Computed values

1. CdRhPdZn (F-43m): SCAN+rVV10 D(E) averaged from about 0.2 eV below to about 0.2 eV above E_F 0.236 states/eV per atom, Fermi velocity averaged over the Fermi surface 7.714 10⁵ m/s
2. MgBeZn2S4 (P3m1, No. 156): HSE06 calculated bandgap energy 4.0 eV
3. Zr2AuAl3 (R-3m, No. 166): PET-OMat-S (machine-learned potential) atomic volume 18 A^3/atom
4. Al4BNP4 (R3m, No. 160): HISS atomic volume 16 A^3/atom
5. NaCa2InBr6 (R3, No. 146): MACE-MPA-0 (machine-learned potential) formation energy -1.8 eV/atom
6. Nb8Mn (I4/mmm): SevenNet-0 (machine-learned potential) C44 22.19 GPa, ν_H 0.439, aggregate compressional wave velocity V_P 4.968 km s⁻¹, speed of sound (shear waves, polycrystal) 1.639 km s⁻¹, Debye temperature from elastic constants 213.7 K
7. Bi2VSbO8 (I-4), at 10 GPa: r²SCAN atomic volume 12 A^3/atom
8. TiSi2-type RuAl2, (001) plane strained biaxially by -3%: r²SCAN atomic volume 13 A^3/atom
9. Zr2TiAu (P4/mmm), +1.6% biaxial strain in the (100) plane: MS2 calculated bandgap energy 0.0 eV
10. ordered V2Si0.25Ge0.75 (P422, No. 89), same cell size and shape as Mo8SiGe3: MACE-MPA-0 (machine-learned potential) frequency of the lowest Γ-point optical mode (negative values denote imaginary frequencies) 80.35 cm-1
11. Cs2K2OAt2 (I4/mmm): HSE06 calculated bandgap energy 2.3 eV
12. CaTa2O6 (P4/mmm, No. 123): PBEsol formation energy -3.0 eV/atom